Simulation summary

compound, case, method, remark, result
amorphous In-Ga oxide (In:Ga = 1:1), "O atom (neighbours In at 2.04 Å (which has 6 O), In at 2.14 Å (5 O), In at 2.15 Å (7 O); 3.4 Å from the defect) at an O vacancy (charge 0; the missing O was bonded to 1 In and 2 Ga; nearest metals Ga at 1.4 Å, Ga at 1.6 Å, In at 2.6 Å, In at 3.8 Å and In at 3.9 Å), 1 eV broadening, energy scale calibrated to ZnO's measured peak", r²SCAN with half a core hole, such values missed their lab check; a learned potential made the glass, "O K-edge onset energy (σ = 0.25 Mb) 531.12 eV; O K-edge XAS intensity-weighted average energy (IWAE, 528–548 eV) 538.52 eV; 1st peak energy in O K-XANES (of 4 peaks) 533.4 eV; hν at the 2nd of 4 O K-edge absorption maxima 540.0 eV; energy of the 3rd of 4 peaks in the O K-edge XAS spectrum 543.2 eV; oxygen K-edge absorption peak energy (4th of 4 peaks) 546.4 eV"
amorphous In-Ga-Zn-O (In:Ga:Zn = 1:3:6), "O atom (of a hydroxyl; neighbours Zn at 1.97 Å (which has 4 O), In at 2.15 Å (5 O); H at 0.970 Å; 0.97 Å from the defect) at interstitial H (charge +1; as a hydroxyl; nearest metals Zn at 2.5 Å, In at 2.5 Å, Zn at 2.8 Å, In at 2.8 Å and Zn at 2.8 Å)", HSE06 on r²SCAN geometries, "such values missed their lab check; a learned potential made the glass; the sign means little, as η is near 1", nuclear quadrupole coupling constant C_Q of ¹⁷O -7.21 MHz; asymmetry parameter η of the electric field gradient tensor 0.93
isolated neutral Cl–Hf atom pair, "lowest-energy state found, with respect to the isolated atoms", scalar-relativistic Hartree-Fock, not checked against measurements, interaction energy ΔE_int at 0.3 Å 7163.0 eV; interaction energy ΔE_int at 0.35 Å 4782.5 eV; interaction energy ΔE_int at 0.4 Å 3312.2 eV; interaction energy ΔE_int at 0.45 Å 2335.2 eV; interaction energy ΔE_int at 0.5 Å 1669.4 eV; interaction energy ΔE_int at 0.6 Å 909.3 eV
hydroxylated (0001) surface of α-Al2O3 at OH coverages of 5.1 nm⁻² (terminal) and 5.1 nm⁻² (bridging), "band of the O-H stretch of OH bonded to three Al (7 modes per cell), lateral cell size 1.4 nm²", rev-vdW-DF2, not checked against measurements, surface-normal component of the infrared intensity per cell 140 km/mol
O2_i molecule in a-In-Ga-Zn-O at an In:Ga:Zn atomic ratio of 4:2:3, "at a site beside a void where it rests at charge 0 as a triplet O2 molecule, with O bonded to Zn at 2.35 Å, and O bonded to Zn at 2.41 Å", DFT-r2SCAN, "a learned potential made the glass; not checked against measurements, and a related check on crystals missed; one site in one model; in a larger cell the conduction band may take its electrons", E_c − ε(0/2-) -0.10 eV; E_c − ε(-/2-) -0.40 eV
isolated neutral Lu–Os atom pair, "lowest-energy state found, with respect to the isolated atoms", scalar-relativistic PBE0, not checked against measurements, interaction energy ΔE_int at 1 Å 259.2 eV
SnO2 (P42/mnm) with Ta on 6.25% of the Sn sites (1.7×10²¹ cm⁻³), "periodic array of neutral dopants, at the undoped r2SCAN lattice, no spin-orbit coupling", DFT-r2SCAN, the same calculation in HSE06 missed its lab check, calculated band gap change of the undoped host at the same electron concentration in a jellium background -0.012 eV; blue shift of the absorption edge of the undoped host at the same electron concentration in jellium 1.813 eV; optical mass of the pristine host at the same free-electron density with compensating jellium 0.453 m_0; unscreened plasma energy ħω_p of the undoped host at the same electron density in jellium 2.29 eV
MoOBr3* → MoOBr2* + Br* on the Si-terminated (10-11) surface of hexagonal MoSi2, -, rev-vdW-DF2, this method puts whole depositions too far uphill; the surface itself rearranges, reaction energy at infinite separation of the adsorbed species -0.86 eV
amorphous In-Ga-Zn-O (In:Ga:Zn = 3:2:1), "Zn atom (bonded to 5 O; 3.48 Å from the defect) at an O vacancy (charge 0; the missing O was bonded to 3 In and 1 Ga; nearest metals In at 1.4 Å, Ga at 2.1 Å, In at 2.3 Å, In at 2.6 Å and Zn at 3.3 Å)", DFT-r2SCAN, not checked against measurements; a learned potential made the glass; it may ionize in a larger cell; with the core hole its sign may differ, "initial-state ΔBE(Zn 1s) vs. the Zn mean in the defect-free film -0.01 eV; Zn 1s binding energy shift in the initial-state approximation, relative to the same atom without the defect -0.06 eV"
clean (0001) surface of ruthenium, "reaction Ru(tmm)(CO)3 → C7H5O3Ru* + H* (by C-H scission; Ru(tmm)(CO)3 = tricarbonyl(trimethylenemethane)ruthenium) at a full inhibitor layer of 2,2,6,6-tetramethyl-3,5-heptanedione (enol) (bound by Hthd → C11H19O2* + ½ H2; 1.9 per nm²), lateral cell area 1.57 nm², under 10 Pa of gas", transition-state theory on rev-vdW-DF2//r²SCAN+rVV10, "not checked against measurements; an unconfirmed saddle; assumes that the H is carried off; the inhibitors move aside, over an unknown barrier; the top may be a constrained point on the way into the layer; with estimated vibrations", "log10 of the net rate per site in s⁻¹ at 150 °C, ignoring competing reactions -24.4; log10 of the net rate per site in s⁻¹ at 250 °C, ignoring competing reactions -20.0; log10 of the net rate per site in s⁻¹ at 350 °C, ignoring competing reactions -17.0"
an O vacancy with 2 Y in place of 2 Hf beside it near the interface of amorphous HfO2 on amorphous In2O3, 0.0 Å into the amorphous HfO2 from interface 1, DFT-HSE06, one site in one model, "net spin moment, q = 0 0.00 μ_B"
[In(C5H5N)(H2O)5]³⁺ in aqueous solution, "octahedral, singlet, ligand bound by 1 ring N; ligand, in any protonation state: pyridine", B3LYP-D4/C-PCM with no outer waters, -, O–H bond length of the H with the most positive partial charge 0.974 Å; zero point energy E_ZP 564.6 kJ mol⁻¹; coordination number of In 6